Formula	Case	Functional	Remark	¹¹⁵In NMR quadrupolar coupling parameter C_Q [MHz]	EFG tensor asymmetry
amorphous InGaZnO4 cooled from the melt at 270 K/ps	In atom (with a share of the trapped electrons; neighbours O at 2.19, 2.21, 2.31 and 2.31 Å; nearest metal In at 2.83 Å; 3.45 Å from the defect) at interstitial H (charge -1; as a hydroxyl; nearest metals Ga at 2.5 Å, In at 2.7 Å, Zn at 3.0 Å, In at 3.4 Å and In at 3.5 Å)	r²SCAN	such values missed their lab check, which had only other elements; a learned potential made the glass; it may ionize in a larger cell; metals trap two of the electrons, and in HSE06 such forms are almost never as stable as charge +1; the sign means little, as η is near 1	-189	0.93